First-principles data

Crystal  Space group  Method  Formation enthalpy [eV/atom]
InGa3P3Bi  R3m  PET-OMAD-S (machine-learned potential)  -0.16